r2SCAN run on Cu5Ga3 [No. 63] finished: n(Cu 3d) per atom summed over filled states = 9.7, band center ε_3d − EF of occupied Cu states = -3.81 eV, n(Ga 4s) per atom summed over filled states = 1.3, band center ε_4s − EF of occupied Ga states = -7.35 eV, n(Ga 4p) per atom summed over filled states = 2.7, band center ε_4p − EF of occupied Ga states = -4.42 eV
r2SCAN+rVV10 run on C13H12N2O4S2 [No. 2] finished: calculated Eg^dir = 2.06 eV
r2SCAN run on TaO2F (tantalum dioxyfluoride) [No. 74] finished: electron band mass = 0.66 mₑ
r2SCAN+U run on A-site-ordered BaPrMn2O6 finished: real part ε1 of the complex permittivity for 633 nm light = 1.2, imaginary part of the dielectric constant at a wavelength of 633 nm = 3.6
r2SCAN run on YScNi10 [No. 47] finished: average volume of yttrium atoms by Bader partitioning = 14.0 Å3, average volume of scandium atoms by Bader partitioning = 10.8 Å3, average volume of nickel atoms by Bader partitioning = 13.0 Å3
r2SCAN+rVV10 run on BaSi2As2 [No. 105] finished: basal-plane hole effective mass = 0.29 mₑ, mh* (∥ c) = 0.26 mₑ
r2SCAN run on Nb2IrPd [No. 123] finished: minimum Nb–Ir interatomic distance = 2.82 Å, minimum Nb–Pd interatomic distance = 2.82 Å
r2SCAN + SOC run on K5Zr2F13 [No. 12] finished: spin-orbit-induced spin splitting in the valence band = 0.00 meV, linear-in-k valence-band spin-splitting parameter = 0.00 eV Å, SOC-induced conduction-band spin splitting = 0.00 meV, k-linear conduction-band spin-splitting coefficient = 0.00 eV Å
r2SCAN run on Pd4Zn3In2 [No. 12] finished: nearest-neighbour Zn–Zn distance = 2.51 Å, minimum Pd–Zn interatomic distance = 2.69 Å, minimum Pd–In interatomic distance = 2.73 Å
r2SCAN run on La2NiCu3 [No. 25] finished: minimum Ni–Cu interatomic distance = 2.43 Å, nearest-neighbour Cu–Cu distance = 2.45 Å, minimum La–Ni interatomic distance = 3.04 Å, minimum La–Cu interatomic distance = 3.06 Å
r2SCAN run on Fr2TcF6 [No. 164] finished: electron DOS effective mass = 33 mₑ, NC (300 K) = 4.7e+21 cm^-3, spacing of the two lowest conduction bands in the spin channel of the CBM = 0.00 eV, valence-band density-of-states effective mass = 27 mₑ, 300 K effective density of valence-band states NV = 3.6e+21 cm^-3, energy offset ΔE to the next same-spin valence band = 0.00 eV
r2SCAN run on CrFe [No. 129] finished: optical reflectivity R at 450 nm = 57 %, optical reflectivity R at 550 nm = 56 %, optical reflectivity R at 633 nm = 58 %, optical reflectivity R at 650 nm = 57 %
r2SCAN run on V4Ni2P3 [Amm2] finished: relative change in magnetic moment per unit volumetric strain, (dM/M)/(dV/V) = 5.22, bulk modulus of elasticity = 190 GPa
r2SCAN run on CaCo3Rh3As4 [No. 187] finished: n(Co 3d) per atom summed over filled states = 7.9, band center ε_3d − EF of occupied Co states = -2.09 eV, n(Rh 4d) per atom summed over filled states = 8.4, band center ε_4d − EF of occupied Rh states = -3.00 eV, n(As 4s) per atom summed over filled states = 1.6, band center ε_4s − EF of occupied As states = -12.24 eV
r2SCAN+rVV10 run on C15H18N4 [No. 2] finished: energy above the convex hull = 159 meV per atom, atomization energy per atom = 4.83 eV atom⁻¹, density = 1.33 g/cm³
r2SCAN+rVV10 run on C12H26Cl4N2O2Pt [No. 2] finished: n(C 2p) per atom summed over filled states = 3.0, barycentre of the filled part of the C 2p band referenced to the valence band edge Ev = -4.39 eV, n(O 2p) per atom summed over filled states = 4.4, barycentre of the filled part of the O 2p band referenced to the valence band edge Ev = -4.67 eV, n(Cl 3p) per atom summed over filled states = 5.4, barycentre of the filled part of the Cl 3p band referenced to the valence band edge Ev = -1.40 eV
r2SCAN run on Sc4CuC2S [No. 187] finished: absorptive part of the interband relative permittivity at 3 eV = 12, absorptive part of the interband relative permittivity at 5 eV = 6.6
r2SCAN run on TiPd9Sn2 [No. 123] finished: color coordinate L* = 85, CIELAB a* = -3, CIE b* = 6, chroma in the CIE L*a*b* colour space = 6
HSE06 run on KCoVSe3 [No. 11] finished: calculated bandgap energy = 1.02 eV
r2SCAN+U run on K3UI2Cl6 [No. 12] finished: electron DOS effective mass = 13 mₑ, NC (300 K) = 1.2e+21 cm^-3, spacing of the two lowest conduction bands in the spin channel of the CBM = 0.00 eV, spin splitting between the conduction band edges = 0.51 eV, effective mass of holes = 5.4 mₑ, valence-band density-of-states effective mass = 5.9 mₑ
r2SCAN run on Mg4IrPtGe2 [No. 187] finished: elastic constant C11 = 235 GPa, elastic constant C12 = 114 GPa, elastic constant C13 = 35.5 GPa, elastic constant C33 = 162 GPa, elastic constant C44 = 58.2 GPa
r2SCAN run on MgCrN2 [No. 33] finished: abs(CQ) for Cr = 3.37 MHz, highest nuclear quadrupole resonance frequency of chromium = 1.87 MHz
r2SCAN run on LaScPd [No. 129] (remark: metallic, and in good metals electrons carry most of the heat) finished: Pugh's ductility index (B/G) = 4.47, vl = 3.69 km/s, vt = 1.53 km/s, average elastic wave velocity vm = 1.73 km/s, Debye temperature = 176 K, amorphous limit of the lattice thermal conductivity = 0.44 W m⁻¹ K⁻¹
r2SCAN run on Sc2NiIn2Sn4 [No. 65] finished: maximum ρλ over the transport axes = 30.4 ×10⁻¹⁶ Ω m²
r2SCAN run on Pm6ZnSi2S14 [No. 143] finished: me* in the ab plane = 1.1 mₑ, electron effective mass along the c axis = 0.60 mₑ
r2SCAN run on PdAuGa [P-62m] finished: G = 38.8 GPa, Young's modulus of elasticity = 107 GPa, transverse contraction ratio = 0.38, density = 13.1 g/cm³, bulk modulus of elasticity = 144 GPa, universal anisotropy index (5G_V/GR + KV/KR − 6) = 2.8
r2SCAN run on RbNa2Si17 [No. 227] finished: color coordinate L* = 61, CIELAB a* = -3, CIE b* = -11, chroma in the CIE L*a*b* colour space = 11
r2SCAN+rVV10 run on K2PdBr2Cl4 [No. 139] finished: n(Cl 3p) per atom summed over filled states = 5.4, barycentre of the filled part of the Cl 3p band referenced to the valence band edge Ev = -1.90 eV
r2SCAN+rVV10 run on RbCuPu2Se4 [No. 63] finished: electron DOS effective mass = 5.9 mₑ, NC (300 K) = 3.6e+20 cm^-3, spacing of the two lowest conduction bands in the spin channel of the CBM = 0.00 eV, effective mass of holes = 1.8 mₑ, valence-band density-of-states effective mass = 2.2 mₑ, 300 K effective density of valence-band states NV = 8.2e+19 cm^-3
r2SCAN+rVV10 run on Cs3Y2USe6 [No. 12] finished: volume per atom = 32.8 Å³/atom
r2SCAN run on CeAgNSe [No. 129] finished: electron DOS effective mass = 16 mₑ, NC (300 K) = 1.6e+21 cm^-3, energy distance from the lowest conduction band to the next = 0.00 eV, effective mass of holes = 0.54 mₑ, valence-band density-of-states effective mass = 1.0 mₑ, 300 K effective density of valence-band states NV = 2.5e+19 cm^-3
r2SCAN run on Ni5CuGa2 [No. 55] finished: minimum Ni–Ga interatomic distance = 2.47 Å, minimum Ni–Cu interatomic distance = 2.49 Å, nearest-neighbour Ni–Ni distance = 2.50 Å